We ran DFT-HSE06 on Mn on Ga's site in zinc-blende GaP (F-43m) (charge 0, spin 2, about C3v symmetry, nucleus: Ga with 4 P at 2.36 to 2.37 Å, 3.82 Å from the atom with the most spin, mean of 3 alike) (remark: the isotropic part lacks core polarization) and found that its isotropic ⁶⁹Ga hyperfine coupling a is 14.6 MHz and its axial ⁶⁹Ga hyperfine coupling b (A∥ = a + 2b) is -0.37 MHz.
When B on Ga's site next to Mn on Ga's site in wurtzite GaN (P63mc) (charge +1, spin 3/2, about C1 symmetry, nucleus: Ga with 4 N at 1.94 to 1.98 Å, 3.12 Å from the atom with the most spin) is calculated with DD-PBE0 on HSE06 geometries (remark: the isotropic part lacks core polarization), the isotropic ⁶⁹Ga hyperfine coupling a is 26.9 MHz and the axial ⁶⁹Ga hyperfine coupling b (A∥ = a + 2b) is 1.64 MHz.
When the carbon-zinc pair (C_O–Zn_Ga) in monoclinic gallium sesquioxide (charge 0, spin 1/2, on the Ga site with 4 O at a mean 1.84 Å and the O site with 3 Ga at a mean 1.87 Å, about C1 symmetry, nucleus: Ga with 4 O at 1.81 to 2.00 Å, 2.85 Å from the atom with the most spin) is calculated with PBEsol on HSE06 geometries (remark: the isotropic part lacks core polarization), the isotropic ⁶⁹Ga hyperfine coupling a is 25.2 MHz and the axial ⁶⁹Ga hyperfine coupling b (A∥ = a + 2b) is 1.70 MHz.
We ran DD-PBE0 on HSE06 geometries on interstitial Ti in zinc-blende GaAs (F-43m) (charge +2, spin 1, about C3v symmetry, nucleus: Ga with 4 As at 2.44 to 2.46 Å, 6.21 Å from the atom with the most spin, mean of 3 alike) (remark: the isotropic part lacks core polarization) and found that its isotropic ⁶⁹Ga hyperfine coupling a is 4.32 MHz and its axial ⁶⁹Ga hyperfine coupling b (A∥ = a + 2b) is 0.13 MHz.